DFT results

1. AgCuAu2Sn2 in Cmme, (010) face, 19.9-Å-thick slab: vdW-DF3-opt2 (remark: doubtful: it includes the strain energy of another functional's geometry) surface energy 0.81 J m⁻²